First-principles data

Tl2SnF2Br2Cl2 in C2/m was studied in r2SCAN+rVV10, where its electron effective mass equals 0.71 m₀.
CsRbK2Pt2Te4 in C2 was studied in mBJ (remark: doubtful), where its electron effective mass equals 0.57 m₀.
Within revTPSS, Ba3AsPO2Se6 in P3m1 (remark: doubtful) is found to have an electron effective mass of 0.33 m₀.
Within mTASK, a nanosheet of PtSnTiS₆ in R3 (1 layer) is found to have an electron effective mass of 1.14 m₀.